Formula; Symmetry; Theory; Lowest polar phonon frequency [cm-1]
Mn2O(BO3); #14; derived from displacements and Berry phases for the dielectric response (r²SCAN+U); 108